DFT results

Co2YSi (#63) was studied in r2SCAN (remark: metallic, and in good metals electrons carry most of the heat), where its B/G equals 1.85, its longitudinal sound velocity equals 6.02 km s⁻¹, its shear wave velocity equals 3.37 km s⁻¹, its Debye velocity equals 3.75 km s⁻¹, its Θ_D equals 449 K and its glass limit of κ_lat equals 1.1 W m⁻¹ K⁻¹.
Within r2SCAN, Zn5PdRh4 (#123) (remark: metallic, and in good metals electrons carry most of the heat) is found to have a B/G of 2.34, a longitudinal sound velocity of 5.31 km s⁻¹, a shear wave velocity of 2.77 km s⁻¹, a Debye velocity of 3.10 km s⁻¹, a Θ_D of 389 K and a glass limit of κ_lat of 1.1 W m⁻¹ K⁻¹.
Within r2SCAN, La3Co4 (Immm) (remark: metallic, and in good metals electrons carry most of the heat) is found to have a B/G of 3.45, a longitudinal sound velocity of 3.40 km s⁻¹, a shear wave velocity of 1.55 km s⁻¹, a Debye velocity of 1.75 km s⁻¹, a Θ_D of 186 K and a glass limit of κ_lat of 0.46 W m⁻¹ K⁻¹.
Within r2SCAN+U, CoZnF4 (#14) is found to have a B/G of 3.19, a longitudinal sound velocity of 5.88 km s⁻¹, a shear wave velocity of 2.76 km s⁻¹, a Debye velocity of 3.11 km s⁻¹, a Θ_D of 409 K and a glass limit of κ_lat of 1.2 W m⁻¹ K⁻¹.
RuInF6 (#148) was studied in r2SCAN, where its B/G equals 1.37, its longitudinal sound velocity equals 3.64 km s⁻¹, its shear wave velocity equals 2.22 km s⁻¹, its Debye velocity equals 2.45 km s⁻¹, its Θ_D equals 307 K and its glass limit of κ_lat equals 0.80 W m⁻¹ K⁻¹.
Within r2SCAN, Al6IrSr (#123) (remark: metallic, and in good metals electrons carry most of the heat) is found to have a B/G of 1.73, a longitudinal sound velocity of 5.66 km s⁻¹, a shear wave velocity of 3.24 km s⁻¹, a Debye velocity of 3.60 km s⁻¹, a Θ_D of 396 K and a glass limit of κ_lat of 0.92 W m⁻¹ K⁻¹.
AgPt2Sr6 (#162) was studied in r2SCAN (remark: metallic, and in good metals electrons carry most of the heat), where its B/G equals 2.23, its longitudinal sound velocity equals 2.86 km s⁻¹, its shear wave velocity equals 1.52 km s⁻¹, its Debye velocity equals 1.69 km s⁻¹, its Θ_D equals 148 K and its glass limit of κ_lat equals 0.28 W m⁻¹ K⁻¹.
Ga27As26N (#216) was studied in r2SCAN, where its B/G equals 1.53, its longitudinal sound velocity equals 5.10 km s⁻¹, its shear wave velocity equals 3.01 km s⁻¹, its Debye velocity equals 3.34 km s⁻¹, its Θ_D equals 353 K and its glass limit of κ_lat equals 0.78 W m⁻¹ K⁻¹.
potassium hexachlorotellurate (#14) was studied in r2SCAN+rVV10, where its B/G equals 2.61, its longitudinal sound velocity equals 2.85 km s⁻¹, its shear wave velocity equals 1.43 km s⁻¹, its Debye velocity equals 1.61 km s⁻¹, its Θ_D equals 157 K and its glass limit of κ_lat equals 0.34 W m⁻¹ K⁻¹.
Within r2SCAN+rVV10, HgCd2Te2Se (Cmc21) is found to have a B/G of 3.47, a longitudinal sound velocity of 3.12 km s⁻¹, a shear wave velocity of 1.42 km s⁻¹, a Debye velocity of 1.60 km s⁻¹, a Θ_D of 150 K and a glass limit of κ_lat of 0.33 W m⁻¹ K⁻¹.
h-indium manganite (#185) was studied in r2SCAN+U, where its B/G equals 2.68, its longitudinal sound velocity equals 6.65 km s⁻¹, its shear wave velocity equals 3.32 km s⁻¹, its Debye velocity equals 3.73 km s⁻¹, its Θ_D equals 490 K and its glass limit of κ_lat equals 1.4 W m⁻¹ K⁻¹.
Within r2SCAN, VCuTe2 (#11) (remark: metallic, and in good metals electrons carry most of the heat) is found to have a B/G of 1.63, a longitudinal sound velocity of 3.91 km s⁻¹, a shear wave velocity of 2.27 km s⁻¹, a Debye velocity of 2.52 km s⁻¹, a Θ_D of 264 K and a glass limit of κ_lat of 0.58 W m⁻¹ K⁻¹.
PdCoZnO4 (#74) was studied in r2SCAN+U, where its B/G equals 3.04, its longitudinal sound velocity equals 6.20 km s⁻¹, its shear wave velocity equals 2.96 km s⁻¹, its Debye velocity equals 3.33 km s⁻¹, its Θ_D equals 447 K and its glass limit of κ_lat equals 1.4 W m⁻¹ K⁻¹.
Within r2SCAN, Ru3Ti2Hf (#123) (remark: metallic, and in good metals electrons carry most of the heat) is found to have a B/G of 1.99, a longitudinal sound velocity of 5.93 km s⁻¹, a shear wave velocity of 3.25 km s⁻¹, a Debye velocity of 3.63 km s⁻¹, a Θ_D of 436 K and a glass limit of κ_lat of 1.1 W m⁻¹ K⁻¹.
Pt6Pd2La2Sb (#38) was studied in r2SCAN (remark: metallic, and in good metals electrons carry most of the heat), where its B/G equals 3.80, its longitudinal sound velocity equals 3.79 km s⁻¹, its shear wave velocity equals 1.67 km s⁻¹, its Debye velocity equals 1.89 km s⁻¹, its Θ_D equals 207 K and its glass limit of κ_lat equals 0.54 W m⁻¹ K⁻¹.
Within r2SCAN, BaCu2(AsO4)2 (P21/c) is found to have a B/G of 2.53, a longitudinal sound velocity of 4.26 km s⁻¹, a shear wave velocity of 2.17 km s⁻¹, a Debye velocity of 2.43 km s⁻¹, a Θ_D of 300 K and a glass limit of κ_lat of 0.82 W m⁻¹ K⁻¹.